Simulation summary

Within vdW-DF-cx, Al3 In5 P8 in Cm, #8 is found to have a directional harmonic mean hole mass ⟨1/mh*⟩⁻¹ of 0.248 m_e.

Within mBEEF, B1 Ba1 Se3 in P1, #1 (remark: doubtful) is found to have a directional harmonic mean hole mass ⟨1/mh*⟩⁻¹ of 2.259 m_e.

K3 Rb1 Se2 in P-4m2, #115 was studied in r2SCAN, where its directional harmonic mean hole mass ⟨1/mh*⟩⁻¹ equals 2.867 m_e.

Within r2SCAN, Cd1 Mg2 Te4 Zn1 in P-4m2, #115 is found to have a directional harmonic mean hole mass ⟨1/mh*⟩⁻¹ of 0.341 m_e.

NaLi2As in R3m was studied in PBEsol (remark: doubtful), where its directional harmonic mean hole mass ⟨1/mh*⟩⁻¹ equals 0.227 m_e.

Within r²SCAN+D4, Al4 Ga1 P5 in Imm2, #44 is found to have a directional harmonic mean hole mass ⟨1/mh*⟩⁻¹ of 0.339 m_e.

Within mBEEF, PdNiCl6 in R-3 (remark: not the ground state) is found to have a directional harmonic mean hole mass ⟨1/mh*⟩⁻¹ of 2.640 m_e and a maximum site-projected spin moment of 1.506 μ_B.

Ag1 La1 Se4 Sr2 in P2/m, #10 was studied in r²SCAN+SOC, where its directional harmonic mean hole mass ⟨1/mh*⟩⁻¹ equals 0.608 m_e.